Computed values

Within DFT-LDA, cubic MnFeLa2O6 in Fm-3m is found to have a lowest optical phonon at the zone centre (negative if imaginary) of -125.0 cm⁻¹.

beta-carborundum was studied in DFT (PBE), where its formation energy equals -0.27 eV/atom. As measured, SiC (F-43m) has a formation enthalpy of -65.3 kJ/mol (cubic, beta, 298.15 K).